compound & space group & system & method & remark & distance between the V-N neighbours that the load stretches most (at 12.5% tensile strain) [Å] & distance between the V-N neighbours that the load stretches most (at 15% tensile strain) [Å] & distance between the V-N neighbours that the load stretches most (at 17.5% tensile strain) [Å] & distance between the V-N neighbours that the load stretches most (at 20% tensile strain) [Å] & distance between the V-N neighbours that the load stretches most (at 22.5% tensile strain) [Å] & distance between the V-N neighbours that the load stretches most (at 25% tensile strain) [Å] \\
\hline
VN & Fm-3m, no. 225 & under uniaxial tension along [111], all other stress components relaxed & r2SCAN & in r2SCAN the structure is unstable, or nearly so, even before it's strained & 2.088 & 2.098 & 2.110 & 2.123 & 2.137 & 2.152 \\